Computed values

| Compound | Case | Method | Remark | Result |
|---|---|---|---|---|
| gas-phase reaction Si(CH3)3(N(CH3)2) + SiF(OSiH3)3 → SiF(CH3)3 + Si(OSiH3)3(N(CH3)2) | second reactant: a molecular model of a fluoride; surface modeled: silica | transition-state theory with Eckart tunneling on ωB97M-V//ωB97X-D3(BJ) | not checked against measurements | log10 k at 100 °C (high-pressure limit, k in cm³ molecule⁻¹ s⁻¹) -28.4; log10 k at 200 °C (high-pressure limit, k in cm³ molecule⁻¹ s⁻¹) -26.2; log10 k at 300 °C (high-pressure limit, k in cm³ molecule⁻¹ s⁻¹) -24.7; log10 k at 400 °C (high-pressure limit, k in cm³ molecule⁻¹ s⁻¹) -23.6 |
| the aqueous cleavage of the Ti-N bond of Ti(OH)3-NHTi(OH)3 (a cluster model of the oxidised surface of a nitride of Ti) by H2O2 (keeping its O-O bond) | 3 further explicit waters, etchant at 1 mol/L, a path on which the metal first binds the new group | ωB97M-V/SMD//B3LYP-D4 | this method missed its lab check; the metal has fewer neighbors than in many solids, so may react far more easily than its film; the metal may hold too few waters; ωB97M-V's barriers on metals are below measured ones; forms with a further bridge, which can be much lower, were left out | in vacuo electronic energy contribution to the free energy of activation at 25 °C 54.0 kJ mol⁻¹; continuum solvation component of the Gibbs free energy barrier at 25 °C 16.1 kJ mol⁻¹; ZPE part of the Gibbs barrier (25 °C) -16.5 kJ mol⁻¹; thermal enthalpy contribution to ΔG‡ at 25 °C 1.8 kJ mol⁻¹; −TΔS‡ at 25 °C -5.3 kJ mol⁻¹ |
| an isolated pair of neutral Mg and Rb atoms | lowest electronic state found, classical scattering by the repulsive part of the potential, by centre-of-mass energy | scalar-relativistic CCSD(T) | not checked against measurements | σ_m at 100 eV 3.74 Å²; σ_m at 300 eV 2.00 Å²; σ_m at 1000 eV 0.973 Å²; σ_m at 3000 eV 0.442 Å² |
| missing oxygen atom in a low-density amorphous InGaZnO4 network of 5.24 g/cm³ | averaged over 7 sites with 2 Ga and 1 Zn around the O site | DFT-HSE06 | a learned potential made the glass; probably too shallow; leaves out levels buried in the valence band | occupied defect Kohn–Sham eigenvalue relative to the CBM, charge 0 -1.81 eV |